DFT results

r2SCAN+rVV10 on r2SCAN geometries run on silicon carbide (P6_3mc), cleavage fracture on (10-10) planes, 6H polytype, a cut that shares one atomic plane's atoms between the two sides, with Si and C outermost on both sides (remark: not checked against measurements; this cut was chosen for its relaxed work, and a flat one may break fewer bonds) finished: rigid decohesion energy (sum over both surfaces, no relaxation) = 7.99 J m-2, critical stress σ_c for rigid cleavage, estimated at the r²SCAN peak-stress opening = 58.1 GPa
ωB97X-D3(BJ) run on TS of the silylation SiBr4(g) + SiHCl3(g) → SiBr3SiCl3(g) + HBr(g), reaction path with spin multiplicity 1 finished: absolute frequency of the imaginary mode = 966 cm⁻¹, internuclear distance R(Si–H) of the additional bond between the two reactant fragments = 1.68 Å, MBO(Si–H) for the additional bond between reactants 1 and 2 = 0.31, internuclear distance R(Br–Si) of the additional bond between the two reactant fragments = 3.52 Å, MBO(Br–Si) for the additional bond between reactants 1 and 2 = 0.13, Hirshfeld charge of the first reactant fragment = -0.13 e
DFT (PBEsol) run on an α-In2Se3-type monolayer of In2Se2Te (Se-In-Se-In-Te from the bottom), the polar form is the one with its fourfold metal below, in a form with sixfold metals and the middle anion centred (AbCaB), on the polar form's lattice (remark: not checked against measurements; rough, as the gap is nearly or fully closed; the gap closes away from the polar form, so it's sensitive to the k-mesh) finished: relative energy (polar phase set to zero) = 153.15 meV per 5-atom cell
harmonic transition-state theory on optB88-vdW//rev-vdW-DF2 run on reaction SiH3N(CH3)2* → N(CH3)2* + SiH3* on Si-terminated MnP-type RhSi(011) (axes b < a < c) precovered with 10.1 F per nm², surface cell area 1.58 nm² (remark: the same calculation in rev-vdW-DF2 missed its lab check on clean surfaces' barriers; the layer has a lower arrangement that the search missed; the barrier may be far too high, as the path may not begin at the reactant's lowest pose; the surface itself rearranges; counts from the reactant's rearranged layer; the top may be too high, as its layer is in a higher form than the reactant's; may include a further rebuilding of the surface; any barrier to entering the layer is left out; only an estimate, as no saddle converged; may be too fast, as any rise to the separated fragments isn't counted; further bonds break past the saddle) finished: log10 of the reactive sticking coefficient at 300 °C, neglecting site blocking by the layer = -0.2
r2SCAN+rVV10 run on polar o-ZrO2 with 6.25% of the cations replaced by Er and 1.56% of the O sites left vacant as compensation, epitaxially strained to the (111) plane of the polar phase at +2% biaxial strain, in its own lowest-energy orientation, single Zr30Er2O63 SQS finished: ECN of Er = 6.4, mean interatomic distance from Er to its bonded neighbors = 2.268 Å, ECN of Zr = 6.5, mean interatomic distance from Zr to its bonded neighbors = 2.151 Å, ECN of O = 3.3, mean interatomic distance from O to its bonded neighbors = 2.156 Å
BEEF-vdW on rescaled rev-vdW-DF2 geometries run on interstitial oxygen just below the silicon-terminated (021) surface of ZrSi2, axis convention c < a < b, Γ_O = 1.6 nm⁻², preferred site 0–2.58 Å deep (remark: the same calculation in rev-vdW-DF2 missed its lab check on pure metals) finished: absorption energy (μ_O = E(H2O) − E(H2), gas-phase references, exothermic negative) = 0.54 eV, relative energy (on-surface oxygen taken as zero) = 1.92 eV
optB86b-vdW run on a parallel bilayer of CdI2-type ZnBr2 on ZrSe2 in AbC BcA stacking, sites lettered from the bottom, anions in capitals, strained to a common lattice (remark: not checked against measurements; sensitive to the choice of valence shells) finished: total energy referenced to the AbC AbC stacking order = 13.10 meV per unit cell, spacing of the atomic planes bounding the van der Waals gap = 3.214 Å
r2SCAN on r2SCAN+rVV10 geometries run on amorphous InGaZnO4 with 6.9 OH groups/nm², F atom (in F4W; bonded to W; accepting an H bond from O; one of 3 alike) of the adsorbed product of the step O-H* + O-WF5* → (O)2WF4* + HF (earlier: WF6 binds at O-H and loses F as HF), areal coverage of 0.86 per square nanometer (remark: one small patch, and a learned potential made the glass; the surface is metastable, as it has a lower form; the product may have lower forms) finished: Q_Bader of F (ground state) = -0.67 e, Q_Bader of F (final state, incl. core-hole charge) = 0.02 e, core-hole-induced increase in the adsorbate's Bader electron count (overestimates CT) = 0.32, full span of initial-state F 1s XPS shifts within the set of like atoms (highest − lowest) = 0.35 eV
TASK on r2SCAN geometries run on heavily Tl-doped 4H-SiC (P6_3mc) with 6.25% substitution on the Si sublattice (3.0×10²¹ cm⁻³), neutral dopants periodically arranged on hexagonal sites (4 C neighbors, symmetry 3m), undoped lattice constants from r2SCAN, SOC omitted (remark: not checked against measurements; another form is close in energy, and other methods may prefer it; its carriers are neither clearly free nor bound; the valence band edge is ill-defined) finished: calculated mean energy of the minority-spin in-gap impurity band above the valence band maximum = 0.56 eV, calculated lower edge of the minority-spin impurity band in the gap relative to the VBM = -0.12 eV, calculated minority-spin in-gap impurity band maximum above the valence band edge = 0.97 eV, fractional occupancy of the in-gap impurity band in the minority-spin channel = 39 %, Tl-projected weight of the in-gap impurity band (minority spin) = 22 %, in-gap IB weight on the NN atoms of Tl (minority spin, ↓) = 54 %
HSE06-D3(BJ)//r2SCAN+rVV10 run on pristine CuO(111) surface, reaction Cu* + Hacnac(g) → Cu(acnac)* + H* (on O) (acnac = 4-iminopent-2-en-2-olate) at a top Cu atom (originally bonded to 3 O), 1.39 nm² surface cell (remark: not checked against measurements; r2SCAN+rVV10 distorts this crystal's cell) finished: ΔE_rxn for the ligand-uptake step = -2.06 eV
r2SCAN with HSE06 band edges run on YAl3N4 (Cm), Re on Y's site, an ordered alloy (remark: spin-orbit coupling matters here, and is left out; less sure for a partly filled d or f shell; the host's gap may be too narrow) finished: double donor level (2+/+) above E_v = 1.96 eV, double donor level (2+/+) below E_c = 1.75 eV, donor level (+/0) above E_v = 2.81 eV, donor level (+/0) below E_c = 0.90 eV
r2SCAN+rVV10 on rev-vdW-DF2 geometries run on bare WC(0001), ending in W, ordered monolayer of the phosphonic acid C4H11O3P (R-PO(OH)2 → RPO3H* + ½ H2, R = butyl), 3.42 molecules per nm², 1 per cell (remark: this kind of calculation missed its lab check; such changes were mostly too negative) finished: work function change upon coating = -2.76 eV
PBEsol ΔSCF on r2SCAN+rVV10 geometries run on bare TiO2 anatase (101) surface, surface O atom (bonded to 2 Ti, and to In of the adsorbate; level with the adsorbate-free surface's top heavy atom) beside intact adsorbed InMe3, areal coverage of 0.86 per square nanometer (remark: its lab check passed, but had no case like this) finished: O 1s BE (vs. E_vac of the adsorbate-free surface, one-point calibration to experiment) = 535.74 eV, O 1s binding energy shift relative to the substrate peak = 0.07 eV
r2SCAN+rVV10 run on F-terminated bixbyite Y2O3(111) (3.1 F nm⁻²), ligand transfer F* + Hhfac → hfac* + HF, which hands hfac to a top Y atom (originally bonded to 3 O and 3 F), 1.94 nm² surface cell (remark: the ligand ends on another atom) finished: O-Y distance of the target bond in the product = 4.27 Å
r2SCAN ΔSCF run on amorphous InGaZnO_x (In/Ga/Zn molar ratio 5/1/3), Zn atom (neighbours O at 1.90, 2.03, 2.06 and 2.20 Å; H at 1.73 Å; nearest metal Zn at 2.93 Å; 1.73 Å from the defect) at interstitial H (charge -1; as H on metal; nearest metals Zn at 1.7 Å, Zn at 1.9 Å, In at 2.3 Å, Ga at 2.4 Å and Zn at 3.1 Å) (remark: not checked against measurements; a learned potential made the glass; usually not the lowest form at this charge; without the cell's charged background, about 0.2 eV higher per unit of positive charge) finished: Zn 2p chemical shift in binding energy, referenced to the average of all Zn sites in the defect-free film = 0.10 eV
r2SCAN ΔSCF on r2SCAN+rVV10 geometries run on bare Ta(110) surface, surface Ta atom (bonded to H and 10 Ta, and to C of the adsorbate; 0.2 Å above the adsorbate-free surface's top heavy atom; one of 2 alike) beside reacted Ru(EtCp)2 (split into C14H17Ru (on Ta) and H (on Ta)), areal coverage of 0.81 per square nanometer (remark: its lab check passed, but had no case like this; other products may be lower) finished: Ta 4f7/2 core-level binding energy relative to E_F (calibrated against one experimental peak) = 22.06 eV, Ta 4f7/2 binding energy shift relative to the substrate peak = 0.49 eV, initial-state term of ΔE_B(Ta 4f7/2) relative to the substrate line = 0.57 eV, Ta 4f7/2 XPS shift due to final-state effects, measured from the substrate's own peak = -0.08 eV
PBEsol ΔSCF on r2SCAN+rVV10 geometries run on dried amorphous SiO2, with strained, exposed Si and 1.4 free OH per nm², C atom (bonded to 2 H, N and C; one of 4 alike) of intact adsorbed Zr(NEtMe)4, coverage 0.69 per nm² (remark: not checked against measurements; one small patch, and a learned potential made the glass; the surface is metastable, as it has a lower form; at best metastable, as a reacted form is lower) finished: C 1s core-level shift (CLS) vs. gas-phase TEMAZ C bonded to 2 H, N and C = 0.39 eV
HISS run on near-interfacial O vacancy in the Al2O3/InP(001) heterostructure (In-terminated substrate), 1.1 Å into the amorphous Al2O3 from interface 1, the upper cation-terminated (001) face of InP against Al2O3, total charge +1, reaction: H in the O vacancy → the vacancy + H on a nearby anion (remark: one path at one site in one model; the products have a lower arrangement; the end differs between HSE06 and r2SCAN; not checked against measurements) finished: reverse reaction barrier = 0.36 eV, reaction energy ΔE_r (E_FS − E_IS) = 0.56 eV
DFT (LDA) run on bilayer of PtSSe (S-Pt-Se from the bottom) on PtSSe (Se-Pt-S from the bottom) sliding from AcB CaB to AcB AbC stacking, bottom-up stacking notation, uppercase anions (remark: not checked against measurements) finished: E_DW (shear wall, FK model) = 1.023 eV/nm, FK-model line energy of a tensile stacking boundary = 1.695 eV/nm, width of a tensile stacking boundary according to the Frenkel-Kontorova model = 4.24 nm
B3LYP-D4/C-PCM run on third saddle point in the aqueous-phase reaction of F⁻ with the Zr-O bond of Zr(OH)3-OZr(OH)3 (ZrO2 cluster model), 1 further explicit water, etchant at 1 mol/L, a path on which the metal first binds the new group; at this point: Zr-O breaks finished: length of the Zr–O bond to the leaving group = 2.895 Å, imaginary-mode frequency ν_i (magnitude) = 116 cm⁻¹
r2SCAN with semicore states run on amorphous InGaO_x (In/Ga = 1/1), O atom (bonded to 3 In at 2.06 to 2.12 Å), quenched, defect-free, sample ID 5 (remark: such values missed their lab check; a learned potential made the glass) finished: ¹⁷O quadrupolar coupling constant C_Q = 5.49 MHz
HSE06 ΔSCF run on HfO2/SiO2 bilayer on (001) silicon, Hf atom (bonded to 6 O at 2.02 to 2.31 Å; 2.2 Å from the defect's centre; 1.3 Å into the amorphous HfO2 from the SiO2/HfO2 interface nearest the channel's upper face) at an O vacancy (charge +2; 0.1 Å into the amorphous HfO2 from the SiO2/HfO2 interface nearest the channel's upper face) in a stack (remark: atoms' shifts narrowly missed their lab check; one small model of the interface; includes a wider rearrangement of the stack; atoms move off their sites; without the defect, a final state kept from drawing electrons into an empty level; a final state kept from drawing electrons into an empty level; the frozen core made Hf's shifts 21% too large in test molecules) finished: Hf 4f chemical shift relative to the same atom in the absence of the defect = 0.41 eV
LDA on r2SCAN+rVV10 geometries run on a free-standing (001) film of 8 cation layers cut from tetragonal (P42/nmc) HfO2, indexed on a 3.6 × 3.6 × 5.2 Å cell, with 2 × (O replaced by 2 F) on each face per 25 Å² cell (remark: not checked against measurements; it may have no barrier to the lower form; only metastable) finished: surface energy per unit area (mean of both faces, relative to the crystal and free HF and H2O at 0 K) = -0.95 J m-2, E_form referenced to monoclinic P21/c bulk and free molecular HF and H2O at 0 K = -73.8 meV per cation, E_sub per substitution of 2 F for one O on the pristine slab, using HF and producing H2O (negative when energetically favoured) = -2.146 eV
LAK on r2SCAN geometries run on amorphous GaZnO_x (Ga/Zn = 1/5), 12 Ga atoms, quenched, defect-free, sample ID 6 (remark: such values missed their lab check; a learned potential made the glass) finished: absolute gallium-71 quadrupolar coupling C_Q averaged over all gallium atoms = 13.6 MHz, mean absolute ⁷¹Ga quadrupolar coupling constant C_Q over the 8 sites coordinated by 4 O atoms = 13.4 MHz, mean absolute ⁷¹Ga quadrupolar coupling constant C_Q over the 4 sites coordinated by 5 O atoms = 14.2 MHz
harmonic transition-state theory on r2SCAN+rVV10//rev-vdW-DF2 run on SiH3Cl* → SiH2Cl* + H* on the Si-terminated CoSi2(111) surface with 1.8 PF3/nm² preadsorbed, surface cell area 1.12 nm² (remark: the same calculation in rev-vdW-DF2 missed its lab check on clean surfaces' barriers; any barrier to entering the layer is left out; the saddle is mainly another motion than the bond's breaking; DFT didn't follow the whole path) finished: log10 of the reactive sticking coefficient at 300 °C, neglecting site blocking by the layer = -3.1
RPBE run on single Co adatom at a triangular-microfacet step edge (B step) on the (0001) face of Os finished: step attachment energy at the ascending step edge, relative to the terrace (negative if bound to the step) = -0.428 eV
r2SCAN+rVV10 run on 3-atom Fe cluster on bare β-Si3N4(0001), unreacted on the surface (remark: this method missed its lab check; an atom lies within the surface; the surface is metastable, as it has a lower form) finished: energy difference between heaped or upright and flat-lying structures (former minus latter) = 1.08 eV
HSE06 on r2SCAN+rVV10 geometries run on Al,Mo co-doped antipolar orthorhombic Pbca HfO2 with 12.5% Al and 6.25% Mo on the cation sites, fully relaxed, single Hf26Al4Mo2O64 SQS (remark: not checked against measurements) finished: energy of the highest filled state with respect to the polar Pca2_1 phase's, with the anions as the alignment reference = 0.03 eV, conduction-band offset relative to the polar Pca21 phase (anion-aligned) = 0.09 eV
r2SCAN+rVV10 run on bare Cu(111), surface Cu atom (bonded to 9 Cu, and to As of the adsorbate; 0.1 Å above the adsorbate-free surface's top heavy atom) beside intact adsorbed AsH2(tBu), coverage 1.14 per nm² finished: shortest Cu–Cu bond length = 2.54 Å, longest Cu–Cu bond = 2.56 Å, length of the Cu-As bond to the adsorbed species = 2.35 Å
DFT (r2SCAN) run on amorphous InGaZnO_x (In/Ga/Zn molar ratio 3/1/1), Zn atom (with a share of the trapped electrons; neighbours O at 1.96 and 2.06 Å; nearest metal Zn at 2.51 Å; 1.87 Å from the defect) at an O vacancy with one H 2.1 Å away (charge -1; as H on metal; the missing O was bonded to 1 In and 3 Zn; the metals nearest to the vacant site are Zn at 1.6 Å, Zn at 1.9 Å, In at 2.0 Å, Zn at 2.7 Å and Zn at 3.3 Å) (remark: such values missed their lab check; a learned potential made the glass; it may ionize in a larger cell; metals trap two of the electrons, and in HSE06 such forms are almost never as stable as charge +1) finished: ⁶⁷Zn quadrupolar coupling constant C_Q = 37.0 MHz, asymmetry parameter η of the electric field gradient tensor = 0.57
LAK with a full core hole on r2SCAN geometries run on amorphous InGaO_x (In/Ga = 2/1), random O atom, pristine (remark: such values missed their lab check; a learned potential made the glass) finished: highest O K-edge XAS centroid among 64 sites (528–548 eV window, 1 eV broadening, aligned to the experimental peak of ZnO) = 538.95 eV, 1σ of the O K-edge XANES centroid (N = 64 sites) = 0.26 eV, spectral centroid E_c of the O K-edge absorption over 528–548 eV at 1 eV broadening, calibrated using the measured ZnO peak and averaged over the 10 sites with 2 In + 1 Ga coordination = 538.42 eV, spectral centroid E_c of the O K-edge absorption over 528–548 eV at 1 eV broadening, calibrated using the measured ZnO peak and averaged over the 10 sites with 2 In + 2 Ga coordination = 538.55 eV, mean O K-edge centroid energy for O bonded to 3 In (7 sites, 528–548 eV window, 1 eV broadening, calibrated against the experimental ZnO peak) = 538.26 eV, spectral centroid E_c of the O K-edge absorption over 528–548 eV at 1 eV broadening, calibrated using the measured ZnO peak and averaged over the 18 sites with 3 In + 1 Ga coordination = 538.38 eV
hybrid DFT (HSE06) run on an O vacancy near the interface of amorphous La2O3 on amorphous HfO2, 2.3 Å into the amorphous La2O3 from interface 1, at a site bonded to 4 La, Fermi level at the VBM of amorphous La2O3, against O2 molecules (remark: one site in one model; includes a wider rearrangement of the stack; not checked against measurements) finished: formation energy, charge state +1 = 2.16 eV